O2 as a molecular interstitial in an amorphous oxide with cation composition In:Zn = 2:1 (adjacent to a void, where the 0 charge state is a spin-triplet O2 molecule with one O coordinated to no cation and the other to In at 2.56 Å, Fermi energy at the conduction band edge, with respect to gaseous O2) was studied in HSE (remark: a learned potential made the glass; not checked against measurements, and a related check on crystals missed; without dispersion; one site in one model), where its E_f (q = 0) equals 1.45 eV, its E_f (q = -1) equals 1.28 eV and its E_f (q = -2) equals 0.82 eV.